| compound | space group | system | functional | remark | result |
|---|---|---|---|---|---|
| β-Si3N4 | P63/m, #176 | complex of antisite silicon on the nitrogen sublattice and hydrogen in an interstitial position, at the N site with 3 Si neighbors (average distance 1.74 Å), spin moment 0 μB in the +2 charge state and 1 μB in the +1 charge state, with the +2 charge state in a metastable structure | DD-r²SCAN | one charge is never the lowest (negative U); the pair isn't bound at some charges; such values missed their lab check | photoluminescence linewidth at 0 K for recombination of a conduction-band electron with the defect in charge state +2 0.68 eV |
| 4H-SiC | - | complex of the carbon self-interstitial and oxygen in an interstitial position, M_tot = 1 μ_B at q = -1, M_tot = 0 μ_B at q = -2 | DD-r²SCAN | such values missed their lab check | emission linewidth at 0 K for hole capture by the -2 charge state 0.36 eV |
| HfO2 | Pca21 | W on Hf's site, net spin 1 μB at charge -5 and 0 μB at charge -6 | HISS | one charge is never the lowest (negative U); the same atoms are lower as another defect; an unsure charge correction; such values missed their lab check | emission linewidth at 0 K for hole capture by the -6 charge state 0.42 eV |
| alpha-GaN | - | complex of zinc replacing gallium and a vacant gallium site, M_tot = 1 μ_B at q = +1, M_tot = 0 μ_B at q = 0 | hybrid DFT (HSE06) | the same atoms are lower as another defect; such values missed their lab check | photoluminescence linewidth at 0 K for recombination of a conduction-band electron with the defect in charge state +1 0.43 eV; emission linewidth at 0 K for hole capture by the 0 charge state 0.32 eV |
| sapphire (Al2O3) | - | molybdenum in an interstitial position, M_tot = 1 μ_B at q = -1, M_tot = 0 μ_B at q = -2 | hybrid DFT (HSE06) | one charge is never the lowest (negative U); such values missed their lab check | emission linewidth at 0 K for hole capture by the -2 charge state 0.69 eV |
| monoclinic ZrO2 | P21/c | Au on Zr's site, net spin 0 μB at charge -1 and 1 μB at charge -2 | DD-r²SCAN | such values missed their lab check | photoluminescence linewidth at 0 K for recombination of a conduction-band electron with the defect in charge state -1 0.62 eV |
| C | Fd-3m | vanadium (V, which isn't a vacancy) on C's site, net spin 0 μB at charge +1 and 1 μB at charge 0 | DD-r²SCAN | such values missed their lab check | photoluminescence linewidth at 0 K for recombination of a conduction-band electron with the defect in charge state +1 0.19 eV |